formula, case, method, remark, result
bare RuAl(110), "surface Al atom (bonded to 6 Ru and 2 Al, and to O of the adsorbate; level with the adsorbate-free surface's top heavy atom; one of 2 alike) beside reacted RuO4 (split into O2Ru (on Al and Ru) and 2 × O (on Al and Ru)), coverage 1.00 per nm²", PBEsol ΔSCF on r2SCAN+rVV10 geometries, "its lab check passed, but had no case like this; its calibration, in a metal, may not carry over; other products may be lower", "Al 2p3/2 core-level binding energy (CLBE, Fermi-level reference, aligned to one measured peak) 72.03 eV"
bare α-Al2O3(0001), "surface Al atom (bonded to 3 O, and to C of the adsorbate; 0.4 Å above the adsorbate-free surface's top heavy atom; one of 2 alike) beside intact adsorbed AlMe2Cl, coverage 0.73 per nm²", r2SCAN ΔSCF on r2SCAN+rVV10 geometries, "its lab check passed, but had no case like this; its calibration, in a metal, may not carry over", "Al 2p3/2 BE (vs. E_vac of the adsorbate-free surface, one-point calibration to experiment) 78.94 eV"